When Au2La2S5O [P1] is calculated with optB88-vdW, the ΔHf is -1.43 eV/atom.